{"formula": "Ga3B5N6Sb2", "sg": "Pm, no. 6", "xc": "optPBE-vdW", "remark": "doubtful: it includes the strain energy of another functional's geometry", "ΔEf [eV per atom]": -0.04}
{"formula": "BaPdS2", "sg": "Cmcm", "case": "-3% biaxial strain in the (001) plane, other dimensions held", "xc": "DFT (r2SCAN)", "strain-induced change in total energy [meV atom⁻¹]": 19.78, "avg. in-plane stress (+ = tension) [GPa]": -4.258}
{"formula": "SrPtPb", "sg": "P63/mmc, no. 194", "xc": "hybrid DFT (HSE06)", "calculated bandgap [eV]": 0.00}
{"formula": "ErNiAs", "sg": "F-43m, no. 216", "xc": "DFT (r2SCAN)", "isotropic shear modulus μ (Hill approximation) [GPa]": 55.95, "Young's modulus (Voigt–Reuss–Hill average) [GPa]": 143.8, "c11 [GPa]": 205.7, "c12 [GPa]": 64.53, "c44 [GPa]": 47.88, "largest local magnetic moment (spin contribution) [μB]": 2.950}